a mean-field microkinetic model on r2SCAN+rVV10//rev-vdW-DF2 (worse than guessing on published processes) run on three-step thermal ALD of NiAl with Ni(PF3)4, AlI3 and H2 pulses, in that order, on NiAl(110) with mixed Al–Ni termination, doses: 10 Pa for 2 s then 100 Pa for 10 s then 100 Pa for 10 s, with 5 s purges (remark: this model missed its lab check; no growth of NiAl; that may be false, as this functional puts deposition too far uphill) finished: net Al growth per cycle (100 °C) = 0.00 atoms/nm², net Ni growth per cycle (100 °C) = 0.00 atoms/nm², net Al growth per cycle (200 °C) = 0.00 atoms/nm², net Ni growth per cycle (200 °C) = 0.00 atoms/nm², net Al growth per cycle (300 °C) = 0.00 atoms/nm², net Ni growth per cycle (300 °C) = 0.00 atoms/nm²
HSE run on an interstitial O2 molecule in amorphous InGaZnO4 (cooled at 3 K/ps), at a site beside a void where it rests at charge 0 as a triplet O2 molecule, with O bonded to no metal, and O bonded to no metal, Fermi level at the conduction band minimum, against O2 gas (remark: a learned potential made the glass; not checked against measurements, and a related check on crystals missed; without dispersion; one site in one model) finished: formation energy (charge 0) = 0.90 eV, formation energy (charge -1) = 0.30 eV, formation energy (charge -2) = -0.05 eV
transition-state theory on rev-vdW-DF2//r2SCAN+rVV10 run on amorphous Ta2O5 with 4.7 OH/nm², reaction Hf(OiPr)4 → Hf(OiPr)3* + OiPr* (Hf(OiPr)4 = tetraisopropoxohafnium), 1.27 nm² cell, gas at 10 Pa (remark: this method missed its lab check on sticking probabilities; crowded by its periodic images; one patch of a glass that a learned potential made; the adsorbed molecule has a nearly broken bond; the product can fall back, so it assumes a further step that takes 1 s; the saddle may be that of another motion; the slab has a lower form; with estimated vibrations) finished: log10 of the net rate per site in s⁻¹, ignoring competing reactions (150 °C) = 4.1, log10 of the net rate per site in s⁻¹, ignoring competing reactions (250 °C) = 4.0, log10 of the net rate per site in s⁻¹, ignoring competing reactions (350 °C) = 2.1, log10 of the net rate per site in s⁻¹, ignoring competing reactions (450 °C) = -0.8
r2SCAN+rVV10 on rescaled rev-vdW-DF2 geometries run on single tantalum solute atom on a substitutional site 4.5 Å below the (0001) surface of titanium (remark: the same calculation in rev-vdW-DF2 missed its lab check on pure metals; magnetic, but relaxed without spin) finished: substitution energy (Ta taken from solid Ta, Ti returned to solid Ti) = 0.32 eV
ωB97X-D3(BJ) run on gaseous TaH2, name: tantalum dihydride (remark: a ground state's spin is unsure) finished: zero-point energy = 0.258 eV
r2SCAN+rVV10 run on bare Co(0001) surface, O atom (in MoO2; bonded to Mo) of the adsorbed product of the step MoO2Cl* → MoO2* + Cl* (earlier: MoO2Cl2 dissociates at its bond to Cl), coverage 1.19 per nm² (remark: the product may have lower forms) finished: bond length O-Mo = 1.69 Å, height above the adsorbate-free surface's top heavy atom = 3.4 Å
r2SCAN+rVV10//rev-vdW-DF2 run on loss of one H atom from adsorbed CH3CH2OH to the Cu(111) surface, leaving CH3CHOH* and H* (remark: the same calculation in rev-vdW-DF2 missed its lab check) finished: activation barrier from the adsorbed reactant = 1.37 eV, energy of the transition state relative to the gas-phase reactant = 0.70 eV
r2SCAN-D4//ωB97X-D3(BJ) run on polar dissociation of an isolated CHF2CH2 molecule to C2H3F⁺ and F⁻ by electron impact, parent molecule: 2,2-difluoroethyl radical (remark: not checked against measurements) finished: thermochemical threshold energy at 0 K = 9.22 eV
rev-vdW-DF2 run on the reaction Mo(NH)(OH)Cl2* → Mo(NH)(OH)Cl* + Cl* on Mo/N-terminated β-Mo2N(001) (remark: the program warned about an electronic state) finished: Mo-Cl distance in the transition state (breaking bond) = 2.95 Å, magnitude of the transition state's imaginary frequency (rigid slab) = 118 cm-1, net Bader charge on the adsorbate in the transition state = -1.40 e, zero-point correction to the forward barrier = -0.03 eV
RPBE-D3//r2SCAN+rVV10 run on O3 on a-Si3N4 with 4.3 NH2 and 4.3 NH per nm², coverage 0.86 per nm², intact (remark: not checked against measurements; one small patch, and a learned potential made the glass; the surface is metastable, as it has a lower form; at best metastable, as a reacted form is lower in r2SCAN+rVV10) finished: adsorption energy (negative if bound) = -0.85 eV
ωB97X-D3(BJ) run on Ti(CH3)Cl3 + SiH2 → Ti(SiH2CH3)Cl3 (insertion, gas phase) finished: reaction entropy at 298 K and 1 bar = -148.0 J/(mol K), zero-point contribution to the reaction enthalpy = 19.3 kJ/mol
a collision-limit estimate on PBE0-D3(BJ) run on gas-phase reaction Ge(tBu)4 → Ge(tBu)3 + tBu (remark: not checked against measurements) finished: log10 of an upper bound on the high-pressure rate constant in s⁻¹ (200 °C) = -3.8, log10 of an upper bound on the high-pressure rate constant in s⁻¹ (300 °C) = 0.7, log10 of an upper bound on the high-pressure rate constant in s⁻¹ (400 °C) = 3.8
GGA-PBEsol run on Y-substituted rutile TiO2 (8-f.u. supercell, 4 Y_Ti, 2 oxygen vacancies), lowest arrangement found, stress-free, space group P1, the ideal rutile cell's axes a ≤ b (remark: not checked against measurements; the rutile cell is probably only metastable) finished: mean Born effective charge of O along a = -2.29 e, mean Born effective charge of O along b = -2.38 e, mean Born effective charge of O along c = -2.48 e
r²SCAN run on Rh in Fm-3m, in uniaxial strain normal to (100), lateral lattice held (remark: run without spin, though a magnetic state lies lower at the highest stress) finished: volume change (at 1.2% tensile strain) = 1.2 %, volume change (at 3% tensile strain) = 3.0 %, volume change (at 6% tensile strain) = 6.0 %, volume change (at 9% tensile strain) = 9.0 %
ωB97M-V//ωB97X-D3(BJ) run on gas-phase dissociative electron attachment e⁻ + NiCp2 → NiCp⁻ + Cp (remark: not checked against measurements; a ground state's spin is unsure) finished: thermochemical threshold energy at 0 K = 2.77 eV
HSE run on Pd2Ta in Immm (remark: not checked against measurements) finished: ballistic conductance per area (across the (111) plane) = 0.869 ×10¹⁵ S/m², ballistic conductance per area (mean over all planes) = 0.776 ×10¹⁵ S/m²
r²SCAN run on amorphous In-Ga-Zn oxide (In:Ga:Zn = 2:3:1), In atom (bonded to 6 O; 3.97 Å from the defect) at interstitial H (charge +1; as a hydroxyl; nearest metals Ga at 2.4 Å, Zn at 2.8 Å, In at 2.8 Å, In at 3.4 Å and In at 3.5 Å) (remark: not checked against measurements; a learned potential made the glass; without the cell's charged background, about 0.2 eV higher per unit of positive charge; with the core hole its sign may differ) finished: initial-state In 1s binding-energy shift (relative to its element's mean in the defect-free film) = 0.08 eV, initial-state In 1s binding-energy shift (relative to the same atom without the defect) = 0.17 eV
transition-state theory on optB88-vdW//r2SCAN+rVV10 run on methylated amorphous SiO2 (a model of SiOCH), with 2.8 Si-CH3 and 1.4 OH per nm², reaction O-H* + SiMe3(OMe) → O-SiMe3* + MeOH (SiMe3(OMe) = methoxytrimethylsilane), 1.45 nm² cell, gas at 10 Pa (remark: r2SCAN+rVV10 missed its lab check on sticking probabilities; one patch of a glass that a learned potential made; the slab may have a lower form) finished: log10 of the net rate per site in s⁻¹, ignoring competing reactions (150 °C) = -7.1, log10 of the net rate per site in s⁻¹, ignoring competing reactions (250 °C) = -6.2, log10 of the net rate per site in s⁻¹, ignoring competing reactions (350 °C) = -5.5, log10 of the net rate per site in s⁻¹, ignoring competing reactions (450 °C) = -5.1
r2SCAN-D4//ωB97X-D3(BJ) run on gas-phase dissociative ionization e⁻ + GeMe(CF3) → Ge(CF3)⁺ (rearranged) + CH3 + 2 e⁻ (remark: not checked against measurements) finished: thermochemical threshold energy at 0 K = 10.00 eV
ωB97M-V//ωB97X-D3(BJ) run on the gas-phase dissociation Cu(O2CH)2⁺ → Cu(O2CH)⁺ + O2CH (remark: not checked against measurements) finished: dissociation energy at 0 K = 2.42 eV
rev-vdW-DF2 run on single N-for-Ta substitution 4.0 Å under the terminating Al plane of Al3Ta(110), N relaxes off the site (remark: this method missed its lab check on pure metals) finished: substitution energy (N taken from gaseous NH3 minus 3/2 H2, Ta returned to solid Ta) = 1.94 eV
r2SCAN+rVV10 run on dimer-reconstructed Si(100)-(2×1) surface with each dimer atom capped by one F, etch step (*Si)2(*SiF)SiF + HF(g) → (*Si)2SiF2 + *SiHF (HF breaking the Si-Si dimer bond), 1.18 nm² cell (remark: this method missed its lab check on barriers) finished: activation barrier (from the adsorbed state) = 1.47 eV, transition-state energy (relative to the separated reactants) = 1.13 eV, reverse barrier = 2.82 eV, overall barrier (largest rise from any state to a later one) = 1.47 eV
PBEsol ΔSCF on HSE06 geometries run on nitrided SiO2 on the 4H-SiC{0001} faces, O atom (bonded to 3 Si at 1.75 to 1.83 Å; 4.5 Å from the defect's centre; 3.3 Å into the amorphous SiO2 from the interface at the Si face (0001) of 4H-SiC) at an O vacancy (charge +2; 5.4 Å into the amorphous SiO2 from the interface at the Si face (0001) of 4H-SiC) in a stack (remark: atoms' shifts narrowly missed their lab check; one small model of the interface; atoms move off their sites) finished: core-level O 1s binding-energy shift (relative to the mean line inside the amorphous SiO2 without the defect) = 2.56 eV, initial-state part of the O 1s shift (relative to the mean line inside the amorphous SiO2 without the defect) = 3.28 eV, final-state (screening) part of the O 1s shift (relative to the mean line inside the amorphous SiO2 without the defect) = -0.72 eV
PBEsol ΔSCF on r2SCAN+rVV10 geometries run on amorphous HfO2 with 6.7 OH groups/nm², C atom (bonded to 2 C and N) of intact adsorbed aniline, coverage 0.84 per nm² (remark: not checked against measurements; one small patch, and a learned potential made the glass) finished: core-level C 1s binding-energy shift (relative to C bonded to N and 2 C in gaseous aniline) = -0.86 eV
CCSD(T)//ωB97X-D3(BJ) run on gas-phase DEA channel PtBr(CO) + e⁻ → PtBr⁻ + CO (remark: not checked against measurements; includes a large, rough spin-orbit shift) finished: thermochemical threshold energy at 0 K = 0.09 eV
RPBE ΔSCF on r2SCAN+rVV10 geometries run on bare W(110) surface, Cl atom (bonded to 3 W of the surface) of reacted SiHCl3 (split into Cl2HSi (on W) and Cl (on W)), coverage 0.88 per nm² (remark: its lab check passed, but had no case like this; other products may be lower) finished: core-level Cl 2p3/2 binding energy (from the Fermi level, calibrated to one measured line) = 199.66 eV
RPBE//rev-vdW-DF2 run on reaction Al(N(CH3)2)(CH3)* → Al(N(CH3)2)* + CH3* on Mo(111) (remark: this method puts whole depositions too far uphill) finished: reaction energy (each species adsorbed separately) = -0.04 eV
ωB97X-D3(BJ) run on gaseous MoSCl⁺, triplet, cation of: chlorosulfidomolybdenum finished: Mo-S distance = 2.022 Å, Mo-Cl distance = 2.183 Å, Cl-Mo-S angle = 111 degrees
rev-vdW-DF2//r2SCAN+rVV10 run on CdF2(111) slab, reaction Cd* + 2 F* → Cd vacancy + CdF2(g) at a top Cd atom (originally bonded to 7 F), 1.50 nm² cell (remark: not checked against measurements) finished: desorption energy of the etch product = 3.79 eV
r2SCAN+rVV10 run on a-WO3 surface (4.1 OH nm⁻²) representing the native oxide of tungsten, reaction Hf(OiPr)4 → Hf(OiPr)3* + OiPr* (Hf(OiPr)4 = tetraisopropoxohafnium), 1.46 nm² cell (remark: one patch of a glass that a learned potential made) finished: length of the new Hf-O bond in the product = 2.00 Å, length of the new O-W bond in the product = 1.87 Å
rev-vdW-DF2//r2SCAN+rVV10 run on pristine Ru(0001), reaction Hf(NEtMe)4 → C12H31HfN4* + H* (by C-H scission; Hf(NEtMe)4 = tetrakis(ethylmethylamido)hafnium) at a full inhibitor layer of pyridine (bound by pyridine → pyridine*; 2.5 per nm²), less one molecule per cell,, 1.57 nm² cell (remark: not checked against measurements) finished: transition-state energy (relative to the separated reactants) = -0.33 eV, activation barrier (from the adsorbed state) = 0.77 eV, shift of the transition-state energy by the inhibitor (inhibited less uninhibited surface, each at its best site) = 2.38 eV, reaction energy (from the separated reactants to the adsorbed products) = -0.79 eV
r2SCAN-D4//ωB97X-D3(BJ) run on gas-phase dissociative ionization e⁻ + CH2SiMe3 → CH3Si(CH2)CH3 + CH3⁺ + 2 e⁻, parent molecule: trimethylsilylmethyl radical (remark: not checked against measurements) finished: thermochemical threshold energy at 0 K = 12.44 eV